Formula	Symmetry	System	Method	Result
Mn8Ir	I4/mmm	-	r2SCAN	largest atomic magnetic moment 3.79 μ_B; μ0M 0.00 T; absolute DOS spin polarization at EF 0.00 %; energy by which FM order is favored over the best competing order -269 meV per magnetic atom
Hg2BeTe3	Cmc21	-	HSE06	theoretical minimum direct energy gap 1.16 eV; theoretical band-gap energy (incl. SOC) 0.86 eV
Bi2Sb2Te3Se3	R3m	plane: (1 0 1), donors: 5, acceptors: 5, bias: 0.3, share: 40	Kwant, on bands from HSE06's form (at 40% exact exchange) with spin-orbit coupling	reverse tunneling current at VR = 0.3 V 7.43 log₁₀ of A/cm²; zero-bias tunneling resistance -7.8 log₁₀ of Ω cm²; J_peak (forward tunnelling) 6.7 log₁₀ of A/cm²
Y2GaTe	Cmcm	-	r2SCAN	compression modulus 66 GPa
Sr3TaSb3O(001) surface	Pnma	-	r2SCAN+rVV10	E_vac − E_VBM 4.25 eV
K2Zn3SiAs4(001) surface	Ibam	-	r2SCAN	surface energy 0.27 J/m²
TiNb2C3	C2/m	-	r2SCAN+rVV10	theoretical density 6.88 g/cm3; signed distance to the hull of all other phases (positive above) -4 meV per atom; cohesion energy 7.74 eV/atom; N(EF) 0.31 per eV per atom
Li3BiS3(11-22) surface	P-31m	-	r2SCAN	surface energy 0.32 J/m²